Computed values

Formula & Space group & System & Functional & Remark & Result \\
\hline
Mg2NiAg & Fm-3m & - & EAM (force field) & - & average volume per atom 18.3 Å³/atom \\
Lu-Co-Zn compound Lu$_{3}$Co$_{2}$Zn & P4/mmm, tetragonal & - & DFT-HSE06 & - & calculated energy band gap 0.00 eV \\
LiBa4Bi3O12 & Im-3m & -1% uniaxial strain along [111] & DFT-r2SCAN & - & average volume per atom 15.3 Å³/atom \\
LiH$_{4}$PCO$_{3}$ & P2$_{1}$/c, monoclinic & uniaxially strained by -2.4% along [010] & rVV10 & - & CBM effective mass 0.58 m_e \\
TaPd6Ni2 & C2/m & - & MACE-MPA-0 (machine-learned potential) & - & heat of formation -0.21 eV per atom \\
RbInBiH (rubidium indium bismuth hydride) & P3m1, trigonal & - & DFT (LDA) & - & average volume per atom 28.4 Å³/atom \\
Zr-In compound ZrIn$_{6}$ & Fm$\bar{3}$m, cubic & - & OFR2 & - & DOS within ~0.2 eV of E$_{F}$ 0.517 states/eV per atom \\
InSbTe4 & P-1 & - & SevenNet-l3i5 (machine-learned potential) & without LO-TO splitting & highest optical phonon frequency at Γ 149 cm-1 \\